LiHgBr₃ (#62) by r²SCAN+rVV10 → density 5.37 g/cm³, energy above competing phases 62 meV/atom, cohesive energy 2.32 eV/atom
Sr3InP3 (Pnma) by r²SCAN+rVV10 → density 4.08 g/cm³, energy above competing phases -29 meV/atom, cohesive energy 3.90 eV/atom; vs observed: density = 4.06 g/cm³ (orthorhombic, X-ray density)
In₃AsP₂ (#9) by r²SCAN+rVV10 → density 5.06 g/cm³, energy above competing phases 2 meV/atom, cohesive energy 3.37 eV/atom
Pd6S (P-31c) by DFT-r2SCAN → density 10.38 g/cm³, energy above competing phases 4 meV/atom, cohesive energy 4.09 eV/atom, states at Fermi level 0.57 per eV per atom
BiIn₄Te₃ (#221) by r²SCAN+rVV10 → density 7.35 g/cm³, energy above competing phases 29 meV/atom, cohesive energy 2.89 eV/atom, states at Fermi level 0.36 per eV per atom
CaNi₂F₆ (#162) by r²SCAN+U → density 3.95 g/cm³, energy above competing phases 15 meV/atom
YPd₂Au₄ (#139) by DFT-r2SCAN → density 14.04 g/cm³, energy above competing phases 38 meV/atom, cohesive energy 4.22 eV/atom, states at Fermi level 0.44 per eV per atom
MgZrN₂ (#166) by DFT-r2SCAN → density 5.20 g/cm³, energy above competing phases 11 meV/atom, cohesive energy 5.84 eV/atom
BiTeO₄ (#9) by r²SCAN+rVV10 → density 8.05 g/cm³, energy above competing phases -13 meV/atom, cohesive energy 4.04 eV/atom
CsBi₃Se₅ (#62) by r²SCAN+rVV10 → density 6.59 g/cm³, energy above competing phases -7 meV/atom, cohesive energy 3.12 eV/atom
BaLa₄Cu₄FeO₁₃ (#83) by DFT-r2SCAN → density 6.96 g/cm³, energy above competing phases -13 meV/atom, cohesive energy 5.65 eV/atom, states at Fermi level 0.19 per eV per atom
Ag₂SiSe₃ (#14) by DFT-r2SCAN → density 5.46 g/cm³, energy above competing phases 18 meV/atom, cohesive energy 3.33 eV/atom
Pr4Re6O19 (I23) by DFT-r2SCAN → density 9.06 g/cm³, energy above competing phases -1 meV/atom, states at Fermi level 0.10 per eV per atom
YCuSn₂ (#63) by DFT-r2SCAN → density 7.11 g/cm³, energy above competing phases 116 meV/atom, cohesive energy 4.03 eV/atom, states at Fermi level 0.31 per eV per atom
chalcopyrite copper indium sulfide by r²SCAN+rVV10 → density 4.81 g/cm³, energy above competing phases -33 meV/atom, cohesive energy 3.87 eV/atom; vs observed: density = 4.75 g/cm³ (chalcopyrite)
copper disulfide (#58) by r²SCAN+rVV10 → density 4.38 g/cm³, energy above competing phases -21 meV/atom, cohesive energy 3.64 eV/atom, states at Fermi level 0.41 per eV per atom; vs observed: CuS2 (pyrite type, Pa-3): density = 4.24 g/cm³
Hf₂Zr₂O (#123) by DFT-r2SCAN → density 9.99 g/cm³, energy above competing phases 54 meV/atom, states at Fermi level 0.67 per eV per atom
PtVO4 (I41md) by DFT-r2SCAN → density 8.29 g/cm³, energy above competing phases 29 meV/atom, cohesive energy 5.25 eV/atom
BiSbTe₃ (#62) by DFT-r2SCAN → density 6.52 g/cm³, energy above competing phases 37 meV/atom, cohesive energy 2.49 eV/atom
MgMnPd₆ (#107) by DFT-r2SCAN → density 9.90 g/cm³, energy above competing phases 2 meV/atom, cohesive energy 4.11 eV/atom, states at Fermi level 0.79 per eV per atom
Zr₅Al₃C (#193) by DFT-r2SCAN → density 5.41 g/cm³, energy above competing phases 61 meV/atom, cohesive energy 5.77 eV/atom, states at Fermi level 0.67 per eV per atom
Ba4GaI3 (C2/m) by r²SCAN+rVV10 → density 4.80 g/cm³, energy above competing phases 11 meV/atom, cohesive energy 3.37 eV/atom, states at Fermi level 0.35 per eV per atom
Ca₂LaAgF₈ (#139) by r²SCAN+rVV10 → density 4.60 g/cm³, energy above competing phases 49 meV/atom, cohesive energy 5.39 eV/atom
Cd₂SbAs₂I (#15) by r²SCAN+rVV10 → density 5.97 g/cm³, energy above competing phases -4 meV/atom, cohesive energy 2.43 eV/atom
Sc₂SnSe (#166) by DFT-r2SCAN → density 5.19 g/cm³, energy above competing phases 69 meV/atom, cohesive energy 4.68 eV/atom, states at Fermi level 0.33 per eV per atom
thiospinel CuZr₂S₄ by DFT-r2SCAN → density 4.41 g/cm³, energy above competing phases -1 meV/atom, cohesive energy 5.42 eV/atom, states at Fermi level 0.40 per eV per atom
Pt₃S₂ (#1), nonmagnetic calculation by DFT-r2SCAN → density 12.63 g/cm³, cohesive energy 4.75 eV/atom, states at Fermi level 0.235 per eV per atom
Na₂ZnIn₃ (#166) by DFT-r2SCAN → density 5.12 g/cm³, energy above competing phases 87 meV/atom, cohesive energy 1.94 eV/atom, states at Fermi level 0.36 per eV per atom
lanthanum disilicate (#12) by DFT-r2SCAN → density 4.58 g/cm³, energy above competing phases 62 meV/atom, cohesive energy 6.80 eV/atom; vs observed: La2Si2O7 (monoclinic, P21/c): density = 4.85 g/cm³
BaCoTeO₆ (#149) by DFT-r2SCAN → density 5.39 g/cm³, energy above competing phases -28 meV/atom, cohesive energy 4.58 eV/atom
Sr2Fe2O5 (Ima2) by r²SCAN+U+rVV10 → density 5.03 g/cm³, energy above competing phases -17 meV/atom
LuZr₂N₃ (#164) by DFT-r2SCAN → density 8.93 g/cm³, energy above competing phases 3 meV/atom, cohesive energy 7.01 eV/atom, states at Fermi level 0.25 per eV per atom